O at an interstitial site in amorphous In-Zn oxide (In:Zn = 1:3 at. ratio), charge -2, as an oxide ion, with O bonded to Zn at 2.01 Å, In at 2.12 Å, In at 2.14 Å, Zn at 2.46 Å; DFT-r2SCAN (remark: a learned potential made the glass); harmonic wavenumber of the highest localised defect vibration (host immobilised): 530 cm-1; Bader partial charge on that oxygen: -1.29 e
gas-phase reaction BiH2Me → BiH + CH4; transition-state theory on ωB97M-V//PBE0-D3(BJ) (remark: not checked against measurements; the products need a change of spin); log10 of the high-pressure-limit unimolecular rate constant k∞ in s⁻¹ at 200 °C: -3.5; log10 of the high-pressure-limit unimolecular rate constant k∞ in s⁻¹ at 300 °C: -0.5; log10 of the high-pressure-limit unimolecular rate constant k∞ in s⁻¹ at 400 °C: 1.6
AlAs(110) surface without adsorbates, reaction In (adatom) + Al (top layer) → In (top layer) + Al (adatom) (an adatom's exchange into the top layer), cell cross-section 1.36 nm² parallel to the surface; RPBE//r²SCAN+rVV10 (remark: not checked against measurements); reaction energy (negative = exothermic): 1.18 eV; reaction energy to the product, at the best site found: 1.04 eV
TaSi2 [P6222], Ru migration by the interstitial mechanism; DFT-r2SCAN (remark: not checked against measurements); migration energy along [100]: 2.10 eV; E_m (3D): 2.13 eV; solution energy at the highest saddle point, relative to bulk Ru: 4.86 eV
WSi2 [I4/mmm, #139], randomly distributed substitutional C on Si sites, concentration 9% on the silicon sublattice, 5.8 per 100 sites overall; r²SCAN on PBEsol geometries (remark: many defects may have changed form on relaxing; some light atoms bonded to each other); estimated relative weight of W states in the Fermi-level PDOS: 81 %; estimated relative weight of Si states in the Fermi-level PDOS: 15 %; estimated relative weight of C states in the Fermi-level PDOS: 4 %
gaseous Mo(OSiH2OSiH2OSiH2Cl)Cl4; ωB97M-V//ωB97X-D3(BJ); spin multiplicity M of the ground electronic state: 2
polar orthorhombic (Pca21) HfO2 with Al on 6.25% of the cation sites and F on 3.12% of the anion sites, zero stress, single Hf30Al2O62F2 SQS, homogeneous polarization switching via Pbcm, O ions crossing the cation planes; DFT-r2SCAN (remark: not checked against measurements); barrier height for polarization switching: 166.3 meV per formula unit; energy of the switched state relative to the initial state, with the dopant sites unchanged: 6.1 meV per formula unit; P_s along c (ΔP/2): 73.4 μC/cm²
MgO, Ni substitutional on Mg, 1×10²⁰ cm⁻³ of defects in the +2 charge state, neglecting phonon-carrier scattering; HSE06 (partly with r²SCAN force constants) + T-matrix and Boltzmann transport (remark: the same calculation in r2SCAN missed its lab check on dopants that give free carriers); average phonon-defect scattering rate at 2 THz due to the mass difference only: 0.22 ns⁻¹; average phonon-defect scattering rate at 3 THz due to the mass difference only: 1.5 ns⁻¹; average phonon-defect scattering rate at 4 THz due to the mass difference only: 8.1 ns⁻¹; average phonon-defect scattering rate at 6 THz due to the mass difference only: 150 ns⁻¹; average phonon-defect scattering rate at 8 THz due to the mass difference only: 40 ns⁻¹; average phonon-defect scattering rate at 12 THz due to the mass difference only: 18 ns⁻¹
Pca2_1 Hf0.5Zr0.5O2 (101) slab in vacuum (8 cation layers), polar axis c, Hf and Zr in alternate planes, at -1.5% biaxial strain, bare, faces named by its polarization as cut; r²SCAN+rVV10 (remark: not checked against measurements; the film left that phase as it relaxed, and what it became depends on the search); average nearest-neighbour bond length in cation plane 7 starting from the polarisation's positive face: 2.089 Å; average nearest-neighbour bond length in cation plane 8 starting from the polarisation's positive face: 2.071 Å
gas-phase reaction Al(CH3CH(CH3)O)(CH3)2 + Si(OH)3(Si(OH)3) → Al(Si(OH)3)(CH3)2 + Si(OH)3(OCH(CH3)2), second reactant: a molecular model of an oxygen vacancy, which is an Si-Si bond; surface modeled: silica; ωB97X-D3(BJ) (remark: another of the model's groups binds in the highest saddle, which may lie too low); S(TS) − ΣS(isolated starting reactants) at 298 K and 1 bar for step 1 of 2 on the singlet path: -249.6 J/(mol K); ZPE correction to the TS enthalpy relative to the isolated reactants (singlet surface, step 1 of 2): 12.2 kJ mol⁻¹
rhombohedral LaAlO3 [R-3c, #167], H interstitial defect, charge +1, atom: O with 1 H at 0.98 Å, 2 Al at 1.97 to 2.07 Å and 4 La at 2.56 to 3.01 Å, 1.0 Å from the defect; PBEsol ΔSCF on r²SCAN geometries (remark: such values missed their lab check); O 1s XPS chemical shift relative to the defect-free host: 2.27 eV
gaseous SiCl3, name: silicon trichloride; binary-encounter-Bethe (BEB) theory on Hartree-Fock orbitals with an ωB97M-V threshold; total electron-impact ionization cross section at the peak: 11.7 Å²